DFT results

compound	space group	system	method	remark	surface energy [J/m²]	measured
(100)-oriented P3 Y2 Zr1 surface	I4/mmm	thickness t = 3.9 Å	PET-OMat-S (machine-learned potential)	-	1.29	-
(0001)-oriented In surface	P6₃/m	thickness t = 9.8 Å	PBEsol	-	0.45	In (phase not stated): mean surface energy = 0.674 J/m² (high temperature, printed temperature unit doubtful)
(110)-oriented Ge3 Ni2 O8 surface	C2/m	thickness t = 4.9 Å	vdW-DF2	doubtful: it includes the strain energy of another functional's geometry	1.18	-
(110)-oriented Mg2 Sr1 Y1 surface	P4/mmm	thickness t = 11.1 Å	MACE-MPA-0 (machine-learned potential)	-	0.57	-